Compound & System & Theory & Remark & Result \\
\hline
a free-standing (010) film of 6 cation layers cut from polar orthorhombic (Pca21) Hf0.5Zr0.5O2 & polar axis c, Hf and Zr in alternate planes, with 1 NH3 taken up on each face per 27 Å² cell & r2SCAN+rVV10 & not checked against measurements & CN_eff (cation layer 1 from the surface, two-face average) 6.0; CN_eff (cation layer 2 from the surface, two-face average) 6.8; CN_eff (cation layer 3 from the surface, two-face average) 6.8 \\
unsupported (111) nanosheet comprising 2 cationic layers of orthorhombic Pca21-ZrO2 & c as polar axis, positive polar surface functionalized with OH⁻ and negative one with H⁺, areal density 1 per 46 Å² each & r2SCAN+rVV10 & not checked against measurements & effective coordination number (ECoN) of cation layer 1 from the positive polar face 6.0; effective coordination number (ECoN) of cation layer 2 from the positive polar face 5.8 \\